- tetragonal Ba2 C1 In1 Sr1 (space group P4/mmm), on the lattice of Ba2SrInO: MS2 density of states within about 0.2 eV of the Fermi level 1.613 states/eV per atom
- monoclinic Hf1 Si4 Ti2 W1 (space group Pm): GGA-PBEsol density of states within about 0.2 eV of the Fermi level 0.516 states/eV per atom, shear modulus (Hill average) 99.74 GPa, Young's modulus (Hill average) 251.6 GPa, Poisson's ratio (Hill average) 0.262, longitudinal speed of sound in a polycrystal 6.212 km/s, transverse speed of sound in a polycrystal 3.530 km/s